With HSE, we obtain for the Au2In(1 0 1) surface in I4/mcm (9.1 Å film) (remark: doubtful: it includes the strain energy of another functional's geometry) a surface energy of 0.71 J/m².
Calculations on a neutral Zn vacancy in TiNbZn4 in F-43m (24-atom cell, from the pure elements) with GAM (remark: doubtful: it includes the strain energy of another functional's geometry) yield a defect formation enthalpy ΔHf of 2.26 eV.
Calculations on a neutral gold-on-bismuth antisite (Au_Bi) (next to 6 Au and 1 Ge) in Au4GeBi2 in P21/m (28-atom cell) with r²SCAN yield a DOS within ~0.4 eV of EF of 0.381 states/eV per atom.
Calculations on a neutral missing oxygen atom (v_O) (site 5 of 7) in MgZn6O7 in R3m (42-atom cell, from the pure elements) with r²SCAN yield a defect formation enthalpy ΔHf of 4.12 eV.
With optPBE-vdW, we obtain for the SrY3In2(1 1 0) surface in Pmc21 (14.0 Å film) an electron work function of 3.54 eV.
Calculations on La2NiIn10 in I4/mmm with r²SCAN (remark: doubtful) yield a DOS within ~0.4 eV of EF of 0.417 states/eV per atom.
Calculations on W substituting for Nb in Mg3Nb6O11 in P-3m1 (1 in 12) with r²SCAN yield a unit-cell edge length a of 6.037 angstrom, a c of 7.458 angstrom, a doped-site bond distance d_avg, averaged over the 5 nearest neighbours of 2.100 angstrom and a ΔV_atom/V_atom of -0.503 %.
With r²SCAN, we obtain for Hf2VGe2 in P4/mbm a cell volume per atom of 17.2 Å^3/atom.
With r2SCAN+D3(BJ)-ATM, we obtain for S substituting for Cl (site 1 of 2) in Rb2VF2Cl4 in C2/m (1 in 16) (remark: doubtful: it includes the strain energy of another functional's geometry) a substitutional energy of 2.09 eV.
With HISS, we obtain for the Ca2HfPbO6(0 1 0) surface in P21/c (11.6 Å film) a calculated VBM–CBM gap of 4.08 eV.
Calculations on sulfur-site phosphorus (P_S) (site 1 of 4) in Nb2MoVS8 in Imm2 (1 in 16) with r2SCAN+D3(BJ) yield a DOS within ~0.4 eV of EF of 0.585 states/eV per atom.
Calculations on gallium-site zinc (Zn_Ga) in Ti4GaGeN2 in P-6m2 (1 in 4) with rev-vdW-DF2 yield a DOS within ~0.4 eV of EF of 0.501 states/eV per atom.
Calculations on Li8ZnCdN4 in P2/m with GGA-PBEsol yield an average electron effective mass of 0.59 mₑ.
With vdW-DF3-opt2, we obtain for iron-site nickel (Ni_Fe) in Nb2FePd in P4/mmm (12.5% Ni) a DOS within ~0.4 eV of EF of 0.935 states/eV per atom.
With GGA-PBEsol, we obtain for a neutral missing molybdenum atom (v_Mo) (site 2 of 3) in WMo3N2 in P-4m2 (24-atom cell) a DOS within ~0.4 eV of EF of 0.531 states/eV per atom.
With HSE, we obtain for the PbSnSSe(0 1 0) surface in Cm (4.2 Å film) a calculated VBM–CBM gap of 1.86 eV.
With HSE, we obtain for the Ti3Ru(1 1 0) surface in P4/mmm (4.3 Å film) a calculated VBM–CBM gap of 0.00 eV.
With GGA-PBEsol, we obtain for the (110) surface of ZrIrCoZn in F-43m (6.5 Å film) a surface energy of 2.13 J/m².
Calculations on NbRu3Ni2Al4 in Amm2 with GGA-PBEsol yield a DOS within ~0.2 eV of EF of 0.524 states/eV per atom, a polycrystalline shear modulus in the Voigt-Reuss-Hill approximation of 97.31 GPa, an aggregate Young's modulus Y (VRH) of 252.4 GPa, a Poisson's ratio from the Hill-averaged bulk and shear moduli of 0.297, a longitudinal sound velocity vl (polycrystalline) of 6.562 km/s and a speed of sound (shear waves, polycrystal) of 3.526 km/s.
With MS-B86bl, we obtain for B2Al3N5 in Imm2 (remark: doubtful) a directionally averaged hole effective mass (harmonic mean) of 0.792 mₑ.
With r2SCAN-L, we obtain for germanium-site antimony (Sb_Ge) in double perovskite MgLa2GeO6 (1 in 7) a total magnetization of the cell of 1 Bohr magnetons and a maximum local spin moment of 0.321 Bohr magnetons.
Calculations on the Ti2Pd3(1 1 0) surface in Cmcm (17.8 Å film) with r²SCAN yield a calculated VBM–CBM gap of 0.00 eV.
Calculations on the Y4N2S2Se(0 1 0) surface in C2/m (7.6 Å film) with HISS yield a calculated VBM–CBM gap of 2.89 eV.
Calculations on Si substituting for Ga (site 4 of 5) in Ga5Al3N5P3 in P3m1 (1 in 15) with GGA-PBEsol yield a DOS within ~0.4 eV of EF of 0.121 states/eV per atom.